Relaxed structures from a DFT study of SiH2CH3 adsorbed on Si-terminated tetragonal WSi2(112) precovered with 6.4 Br per nm²

They can include metastable forms and reference structures, such as a clean host or a free molecule. Learned potentials proposed many of the starting structures, and made any amorphous part.

A slab (Br8CH5Si61W24), relaxed in rev-vdW-DF2 with the first 48 atoms held:
99
Lattice="12.8777 0 0 -3.2607 9.6582 0 0 0 27.5" pbc="T T F"
Si 3.079 3.092 6
Si 9.518 3.092 6
Si -0.154 6.311 6
Si 6.285 6.311 6
Si 3.051 9.531 6
Si 9.49 9.531 6
Si 5.51 2.3 6.67
Si 11.949 2.3 6.67
Si 2.276 5.519 6.67
Si 8.715 5.519 6.67
Si -0.957 8.739 6.67
Si 5.482 8.739 6.67
W 1.479 1.485 7.322
W 7.918 1.485 7.322
W 4.685 4.705 7.322
W 11.124 4.705 7.322
W 1.451 7.924 7.322
W 7.89 7.924 7.322
Si 3.887 0.671 7.973
Si 10.326 0.671 7.973
Si 0.654 3.89 7.973
Si 7.093 3.89 7.973
Si 3.86 7.109 7.973
Si 10.299 7.109 7.973
Si 3.085 3.098 8.643
Si 9.524 3.098 8.643
Si -0.148 6.317 8.643
Si 6.29 6.317 8.643
Si 3.057 9.537 8.643
Si 9.496 9.537 8.643
W 5.493 2.283 9.294
W 11.932 2.283 9.294
W 2.26 5.503 9.294
W 8.699 5.503 9.294
W -0.973 8.722 9.294
W 5.465 8.722 9.294
Si 1.462 1.468 9.946
Si 7.901 1.468 9.946
Si 4.668 4.688 9.946
Si 11.107 4.688 9.946
Si 1.435 7.907 9.946
Si 7.874 7.907 9.946
Si 3.893 0.676 10.616
Si 10.332 0.676 10.616
Si 0.66 3.896 10.616
Si 7.099 3.896 10.616
Si 3.866 7.115 10.616
Si 10.304 7.115 10.616
W -0.161 6.319 11.249
W 6.276 6.309 11.242
W 3.094 3.079 11.289
W 9.524 3.074 11.263
W 3.057 9.534 11.273
W 9.465 9.539 11.277
Si 11.937 2.301 11.871
Si 2.286 5.501 11.879
Si 8.675 5.53 11.898
Si -0.986 8.731 11.885
Si 5.428 8.746 11.883
Si 5.508 2.258 12.091
Si 7.936 1.505 12.635
Si 1.409 7.886 12.566
Si 1.48 1.472 12.746
Si 4.734 4.728 12.701
Si 7.873 7.851 12.745
Si 11.113 4.679 12.784
W 0.672 3.912 13.117
W 10.311 7.129 13.138
W 3.882 0.608 13.217
W 7.173 3.963 13.194
W 3.838 7.138 13.159
W 10.361 0.71 13.296
Si 9.546 3.057 13.831
Si 3.01 3.256 13.849
Si -0.206 6.28 13.841
Si 9.502 9.459 13.85
Si 6.077 6.02 14.348
Si 5.787 8.386 14.275
Si 2.641 9.068 14.274
Si -0.573 2.193 14.453
Si 9.06 5.394 14.51
Si 2.131 5.705 14.536
Si -0.945 8.729 14.544
Si 4.4 1.917 15.205
Br 6.568 2.827 15.525
Si 10.191 0.275 15.848
H 5.787 8.615 15.883
H 7.941 8.99 16.424
Br 5.56 5.893 16.611
Br 2.801 9.037 16.588
Br -0.463 2.188 16.743
Br 9.245 5.252 16.77
Br 1.852 5.475 16.77
Br -1.142 8.461 16.779
H 9.359 2.304 17.039
H 8.192 0.951 17.167
C 9.256 1.219 17.177
Br 3.623 2.135 17.277
H 9.686 0.943 18.151

A slab (Br8CH5Si61W24), relaxed in rev-vdW-DF2 with the first 48 atoms held:
99
Lattice="12.8777 0 0 -3.2607 9.6582 0 0 0 27.5" pbc="T T F"
Si 3.079 3.092 6
Si 9.518 3.092 6
Si -0.154 6.311 6
Si 6.285 6.311 6
Si 3.051 9.531 6
Si 9.49 9.531 6
Si 5.51 2.3 6.67
Si 11.949 2.3 6.67
Si 2.276 5.519 6.67
Si 8.715 5.519 6.67
Si -0.957 8.739 6.67
Si 5.482 8.739 6.67
W 1.479 1.485 7.322
W 7.918 1.485 7.322
W 4.685 4.705 7.322
W 11.124 4.705 7.322
W 1.451 7.924 7.322
W 7.89 7.924 7.322
Si 3.887 0.671 7.973
Si 10.326 0.671 7.973
Si 0.654 3.89 7.973
Si 7.093 3.89 7.973
Si 3.86 7.109 7.973
Si 10.299 7.109 7.973
Si 3.085 3.098 8.643
Si 9.524 3.098 8.643
Si -0.148 6.317 8.643
Si 6.29 6.317 8.643
Si 3.057 9.537 8.643
Si 9.496 9.537 8.643
W 5.493 2.283 9.294
W 11.932 2.283 9.294
W 2.26 5.503 9.294
W 8.699 5.503 9.294
W -0.973 8.722 9.294
W 5.465 8.722 9.294
Si 1.462 1.468 9.946
Si 7.901 1.468 9.946
Si 4.668 4.688 9.946
Si 11.107 4.688 9.946
Si 1.435 7.907 9.946
Si 7.874 7.907 9.946
Si 3.893 0.676 10.616
Si 10.332 0.676 10.616
Si 0.66 3.896 10.616
Si 7.099 3.896 10.616
Si 3.866 7.115 10.616
Si 10.304 7.115 10.616
W 9.504 3.1 11.249
W 3.097 3.096 11.256
W -0.167 6.312 11.26
W 3.061 9.518 11.251
W 9.496 9.518 11.276
W 6.285 6.311 11.374
Si 5.511 2.297 11.878
Si 11.919 2.311 11.891
Si 2.302 5.505 11.876
Si 8.638 5.542 11.926
Si -0.974 8.724 11.874
Si 5.451 8.747 12.034
Si 7.94 1.475 12.645
Si 11.258 4.631 12.592
Si 7.957 7.94 12.668
Si 1.471 1.457 12.767
Si 4.688 4.657 12.773
Si 1.399 7.904 12.77
W 3.888 0.672 13.109
W 0.719 3.9 13.115
W 10.396 0.746 13.17
W 7.134 3.791 13.249
W 3.781 7.109 13.238
W 10.353 7.163 13.235
Si -0.144 6.257 13.84
Si 3.032 9.502 13.809
Si 3.091 3.03 13.851
Si 9.508 9.498 13.874
Si 9.455 4.721 14.012
Si 6.102 6.735 13.979
Si 5.587 2.095 14.498
Si -0.569 2.189 14.483
Si 2.224 5.524 14.49
Si -0.708 8.699 14.479
Si 9.152 2.451 14.56
Si 6.603 8.848 14.994
Br 6.658 5.057 15.554
Si 3.939 7.799 15.73
H 5.13 9.021 15.743
Br 9.957 6.21 15.792
H 2.881 8.718 16.295
Br 5.173 2.114 16.737
Br -0.359 2.31 16.725
Br 1.763 5.454 16.734
Br -0.725 8.751 16.742
Br 8.821 2.321 16.804
Br 7.776 8.664 16.928
H 4.54 5.816 17.204
C 4.614 6.907 17.267
H 5.657 7.189 17.467
H 3.995 7.25 18.109

A slab (Br8CH5Si61W24), relaxed in rev-vdW-DF2 with the first 48 atoms held:
99
Lattice="12.8777 0 0 -3.2607 9.6582 0 0 0 27.5" pbc="T T F"
Si 3.079 3.092 6
Si 9.518 3.092 6
Si -0.154 6.311 6
Si 6.285 6.311 6
Si 3.051 9.531 6
Si 9.49 9.531 6
Si 5.51 2.3 6.67
Si 11.949 2.3 6.67
Si 2.276 5.519 6.67
Si 8.715 5.519 6.67
Si -0.957 8.739 6.67
Si 5.482 8.739 6.67
W 1.479 1.485 7.322
W 7.918 1.485 7.322
W 4.685 4.705 7.322
W 11.124 4.705 7.322
W 1.451 7.924 7.322
W 7.89 7.924 7.322
Si 3.887 0.671 7.973
Si 10.326 0.671 7.973
Si 0.654 3.89 7.973
Si 7.093 3.89 7.973
Si 3.86 7.109 7.973
Si 10.299 7.109 7.973
Si 3.085 3.098 8.643
Si 9.524 3.098 8.643
Si -0.148 6.317 8.643
Si 6.29 6.317 8.643
Si 3.057 9.537 8.643
Si 9.496 9.537 8.643
W 5.493 2.283 9.294
W 11.932 2.283 9.294
W 2.26 5.503 9.294
W 8.699 5.503 9.294
W -0.973 8.722 9.294
W 5.465 8.722 9.294
Si 1.462 1.468 9.946
Si 7.901 1.468 9.946
Si 4.668 4.688 9.946
Si 11.107 4.688 9.946
Si 1.435 7.907 9.946
Si 7.874 7.907 9.946
Si 3.893 0.676 10.616
Si 10.332 0.676 10.616
Si 0.66 3.896 10.616
Si 7.099 3.896 10.616
Si 3.866 7.115 10.616
Si 10.304 7.115 10.616
W 3.076 3.089 11.233
W 3.045 9.534 11.236
W 9.48 9.534 11.222
W 9.505 3.086 11.296
W -0.134 6.322 11.313
W 6.282 6.297 11.266
Si 5.453 2.334 11.882
Si 2.266 5.525 11.915
Si 8.721 5.504 11.889
Si -0.942 8.725 11.901
Si 5.423 8.744 11.905
Si 11.953 2.28 12.048
Si 1.5 7.97 12.633
Si 8 1.446 12.669
Si 11.132 4.674 12.662
Si 7.858 7.89 12.718
Si 1.428 1.469 12.75
Si 4.642 4.655 12.783
W 10.315 7.15 13.126
W 10.347 0.628 13.195
W 3.902 0.67 13.163
W 0.74 3.963 13.196
W 7.111 3.95 13.222
W 3.889 7.144 13.178
Si 6.254 6.291 13.833
Si 9.406 9.51 13.803
Si 3.097 2.955 13.852
Si 9.471 3.261 13.866
Si -0.388 6.151 13.996
Si 6.095 1.581 14.084
Si 2.708 5.297 14.511
Si 8.66 5.852 14.511
Si 5.646 8.634 14.515
Si -1.229 9.159 14.521
Si 2.653 8.895 14.663
Si 10.859 1.916 15.216
Br -0.04 3.138 15.623
Br 6.428 3.234 15.768
Br 0.352 6.818 16.107
Br 3.173 4.752 16.706
Br 5.769 8.182 16.75
Br -1.759 9.55 16.729
Br 8.738 5.744 16.768
H 4.485 0.598 17.03
Si 2.465 9.417 17.011
H 6.882 0.68 17.231
Br 10.13 1.919 17.327
H 3.117 7.296 18.184
C 2.444 8.137 18.388
H 1.435 7.746 18.569
H 2.787 8.643 19.304

A slab (Br8Si60W24), relaxed in rev-vdW-DF2 with the first 48 atoms held:
92
Lattice="12.8777 0 0 -3.2607 9.6582 0 0 0 27.5" pbc="T T F"
Si 3.079 3.092 6
Si 9.518 3.092 6
Si -0.154 6.311 6
Si 6.285 6.311 6
Si 3.051 9.531 6
Si 9.49 9.531 6
Si 5.51 2.3 6.67
Si 11.949 2.3 6.67
Si 2.276 5.519 6.67
Si 8.715 5.519 6.67
Si -0.957 8.739 6.67
Si 5.482 8.739 6.67
W 1.479 1.485 7.322
W 7.918 1.485 7.322
W 4.685 4.705 7.322
W 11.124 4.705 7.322
W 1.451 7.924 7.322
W 7.89 7.924 7.322
Si 3.887 0.671 7.973
Si 10.326 0.671 7.973
Si 0.654 3.89 7.973
Si 7.093 3.89 7.973
Si 3.86 7.109 7.973
Si 10.299 7.109 7.973
Si 3.085 3.098 8.643
Si 9.524 3.098 8.643
Si -0.148 6.317 8.643
Si 6.29 6.317 8.643
Si 3.057 9.537 8.643
Si 9.496 9.537 8.643
W 5.493 2.283 9.294
W 11.932 2.283 9.294
W 2.26 5.503 9.294
W 8.699 5.503 9.294
W -0.973 8.722 9.294
W 5.465 8.722 9.294
Si 1.462 1.468 9.946
Si 7.901 1.468 9.946
Si 4.668 4.688 9.946
Si 11.107 4.688 9.946
Si 1.435 7.907 9.946
Si 7.874 7.907 9.946
Si 3.893 0.676 10.616
Si 10.332 0.676 10.616
Si 0.66 3.896 10.616
Si 7.099 3.896 10.616
Si 3.866 7.115 10.616
Si 10.304 7.115 10.616
W 3.093 3.094 11.252
W 9.506 3.102 11.258
W -0.168 6.31 11.272
W 6.29 6.295 11.276
W 3.067 9.54 11.263
W 9.494 9.519 11.267
Si 5.505 2.296 11.883
Si 11.914 2.298 11.907
Si 2.297 5.51 11.867
Si 8.642 5.564 11.898
Si -0.97 8.723 11.878
Si 5.501 8.74 11.891
Si 7.929 1.505 12.63
Si 11.257 4.638 12.618
Si 1.471 1.45 12.765
Si 4.664 4.663 12.759
Si 1.435 7.897 12.778
Si 7.887 7.908 12.83
W 3.903 0.669 13.117
W 0.726 3.902 13.141
W 3.861 7.129 13.119
W 10.338 0.71 13.186
W 10.355 7.169 13.237
W 7.105 3.829 13.273
Si 3.082 3.031 13.858
Si -0.107 6.252 13.875
Si 6.163 6.487 13.863
Si 3.056 9.475 13.854
Si 9.484 9.497 13.855
Si 9.412 4.797 14.03
Si 5.545 2.124 14.501
Si -0.567 2.159 14.512
Si 2.385 5.537 14.483
Si -0.691 8.69 14.487
Si 5.484 8.826 14.537
Si 9.186 2.523 14.561
Br 6.543 5.054 15.673
Br 9.776 6.371 15.794
Br 5.246 2.026 16.746
Br 2.385 5.505 16.742
Br -0.684 8.714 16.745
Br -0.332 2.099 16.756
Br 8.902 2.525 16.807
Br 5.483 8.504 16.78
